Computed values

- (101)-oriented α-cristobalite SiO2 with a single-silanol surface concentration of 4.9 × 10¹⁴ cm⁻², F atom (in CH3F4W; bonded to W; accepting an H bond from O; one of 4 alike) of the adsorbed product of the step O-WF5* + AlMe3 → O-WMeF4* + AlMe2F (earlier: WF6 binds at O-H and loses F as HF), coverage 0.61 × 10¹⁴ cm⁻²: PBEsol ΔSCF on r2SCAN+rVV10 geometries (remark: its lab check passed, but had no case like this; the product may have lower forms) F 1s binding energy (referenced to the vacuum level of the adsorbate-free surface, calibrated to one measured line) 691.25 eV
- fluorinated monoclinic HfO2(-111), with 18.3 F per nm², surface Hf atom (bonded to 3 O and 4 F, and to O of the adsorbate; 2.1 Å below the adsorbate-free surface's top heavy atom) beside intact adsorbed acetone, coverage 0.76 per nm²: r2SCAN+rVV10 (remark: the surface is metastable, as it has a lower form; a bond of the surface opens) min. Hf-O bond distance 1.96 Å, longest Hf-O bond distance 2.28 Å, min. Hf-F bond distance 2.05 Å, longest Hf-F bond distance 2.44 Å, d(Hf–O_ads) 2.17 Å